First-principles data

formula & space group & system & method & magnetization M [μB/atom] \\
\hline
TiVO$_{4}$ & I$\bar{4}$m2 & (100) surface plane, 3.8 Å thick & GGA-PBE & 0.14 \\